DFT results

Task: estimate the r²SCAN+SOC result for MoTaHf2Si2 in Pmn21 (remark: doubtful: it includes the strain energy of another functional's geometry).
Answer: E_f -0.78 eV atom⁻¹